Q: What does r2SCAN+rVV10 give for a neutral vacancy on the P sublattice in TaPO$_{5}$ [P4/nmm, no. 129] (28-atom cell)?
A: The total spin moment per cell is 5 Bohr magnetons.

Q: What does GGA-PBEsol give for Zn incorporated on the Al sublattice in intermetallic Mn$_{2}$CoAl [F$\bar{4}$3m, no. 216] (25% Zn) (remark: doubtful: the moment doesn't fit the electron count, so bands are partly filled on this k-mesh)?
A: The total spin moment per cell is 7.24 Bohr magnetons and the maximum spin magnetic moment on a single atom is 2.515 Bohr magnetons.

Q: What does GGA-PBEsol give for Sn substituting for Bi (site 2 of 2) in BaBiO3 [R3] (1 in 8)?
A: The total spin moment per cell is 1 Bohr magnetons and the maximum spin magnetic moment on a single atom is 0.136 Bohr magnetons.

Q: What does r2SCAN+D3(BJ)-ATM give for As incorporated on the C sublattice in scandium carbide (Sc$_{4}$C$_{3}$) [I$\bar{4}$3d, no. 220] (1 in 12) (remark: doubtful)?
A: The total spin moment per cell is 0.311 Bohr magnetons and the maximum spin magnetic moment on a single atom is 0.025 Bohr magnetons.

Q: What does LDA give for In incorporated on the Sn sublattice (next to 4 S and 2 Se) in HfSnS$_{2}$Se$_{2}$ [C2/m, no. 12] (1 in 4) (remark: doubtful: the moment doesn't fit the electron count, so bands are partly filled on this k-mesh)?
A: The total spin moment per cell is 0.821 Bohr magnetons and the maximum spin magnetic moment on a single atom is 0.177 Bohr magnetons.

Q: What does MS0 give for Hf incorporated on the Zn sublattice (site 2 of 8) in zinc sulfide (ZnS) [P3m1, no. 156] (1 in 24) (remark: doubtful: the moment doesn't fit the electron count, so bands are partly filled on this k-mesh)?
A: The total spin moment per cell is 1.875 Bohr magnetons and the maximum spin magnetic moment on a single atom is 0.989 Bohr magnetons.

Q: What does GGA-PBEsol give for Ca incorporated on the La sublattice (7-fold site) in lanthanum bismuth oxide (La$_{3}$BiO$_{7}$) [Cmcm, no. 63] (1 in 12) (remark: doubtful)?
A: The total spin moment per cell is 0.488 Bohr magnetons and the maximum spin magnetic moment on a single atom is 0.301 Bohr magnetons.

Task: estimate the optPBE-vdW result for Ge incorporated on the P sublattice in BaThP$_{2}$O$_{8}$ [C2/c, no. 15] (1 in 8).
Answer: total spin moment per cell 1 Bohr magnetons and maximum spin magnetic moment on a single atom 0.508 Bohr magnetons